{"compound": "ordered Ge0.5Si2.5N4", "space_group": "Pm", "system": "ε_biax = -2.4% in the (100) plane", "method": "DFT-PBEsol", "lattice constant a [Å]": 7.738, "lattice constant b [Å]": 2.868, "lattice constant c [Å]": 7.516, "density [g/cm³]": 3.691, "mean distance to the nearest neighbour [Å]": 1.725, "shortest distance from Ge to its first shell of neighbours [Å]": 1.777}
{"compound": "ordered Ga1.5In0.5O3", "space_group": "R3", "method": "DFT (r2SCAN)", "remark": "doubtful", "hole mass (harmonic mean over directions) [m_e]": 1.512}